According to LDA, cubic PdTe$_2$ in Pa$\bar{3}$ (remark: doubtful: it includes the strain energy of another functional's geometry) has a formation energy of -0.27 eV/atom. Experiment gives PdTe2 (P-3m1) a formation enthalpy of -75.75 kJ/mol (298.15 K, solution calorimetry).